Computed values

silicon vacancy (V_Si) in the vicinity of the Si(111)-Si₃N₄ interface, Si side of interface 1, 4.6 Å in, site bound to 4 Si by HSE06 (remark: one site in one model; a nearby site is lower; a lower state of another sort isn't counted; this method missed its lab check) -> vertical transition level relative to the Si valence band maximum, q = +1 → 0 0.19 eV, reorganisation energy released in charge state 0 after vertical charge transition from +1 0.18 eV, configuration-coordinate difference ΔQ between the +1 and 0 charge states 4.5 amu^½ Å